| Crystal | Space group | System | Functional | Remark | Lattice thermal conductivity suppression (1 − κ_L/κ_L,0) at 300 K [%] | Increase in thermal resistivity at 300 K [m K/kW] |
|---|---|---|---|---|---|---|
| Si (elemental silicon) | - | substitutional Se impurity (Se_{Si}), neutral, 1e20 defects/cm³ | HSE06 (partly with r2SCAN force constants) + T-matrix and Boltzmann transport | the same calculation in r2SCAN missed its lab check; rough, as its electronic state depends on the k-points; the force constants are rough | 60 | 8.6 |
| ZnInGaO4 (IGZO) | R3m, No. 160 | substitutional Fe impurity at the In site (Fe_{In}), ordered model, charge +1, 4 unpaired electrons, no free-carrier scattering, 1e20 defects/cm³, averaged over directions | HSE06 (partly with r2SCAN force constants) + T-matrix and Boltzmann transport | the same calculation in r2SCAN missed its lab check on dopants that give free carriers; the defect's scattering is probably a little low; leaves out scattering by the defect's spin or reorientation; the change in the bonds probably reaches beyond the atoms calculated; the real, disordered material conducts heat much less well; probably a little high, from the phonon mesh | 15 | 7.0 |
| 4H-carborundum | P63mc, No. 186 | substitutional Cl impurity at the C site (Cl_{C}), 4H polytype, hexagonal (h) C site, neutral, 1 unpaired electron, 1e20 defects/cm³, averaged over directions | r2SCAN + T-matrix and Boltzmann transport | this method missed its lab check; leaves out scattering by the defect's spin or reorientation | 49 | 2.3 |
| β-gallia | C2/m, No. 12 | substitutional Mn impurity at the Ga site (Mn_{Ga}), octahedral Ga site, charge +1, 3 unpaired electrons, no free-carrier scattering, 1e20 defects/cm³, averaged over directions | PBEsol (partly with r2SCAN force constants) + T-matrix and Boltzmann transport | the same calculation in r2SCAN missed its lab check on dopants that give free carriers; the defect's scattering is probably a little low; leaves out scattering by the defect's spin or reorientation; probably a little high, from the phonon mesh | 4.8 | 3.0 |